Simulation summary

crystal, functional, remark, result
non-crystalline In0.56Ga0.24Zn0.2O1.4, r2SCAN+rVV10, a learned potential made the glass, ε_∞ 4.22; static relative permittivity 16.9
non-crystalline W0.72Y0.15N0.13, r2SCAN, a learned potential made the glass; the alloy has partly unmixed, resistivity ρ at room temperature (Kubo-Greenwood) 197 micro-ohm cm